Simulation summary

[r2SCAN] TiAg₃Au₆ (P2₁/m, no. 11): formation energy = -0.16 eV per atom
[r2SCAN] WPt5 (Cmmm): formation energy = -0.20 eV per atom
[r²SCAN+rVV10] Cs₃TlAs₂ (Ibam, no. 72): formation energy = -0.49 eV per atom
[r²SCAN+rVV10] BaTe5 (Cmmm): formation energy = -0.61 eV per atom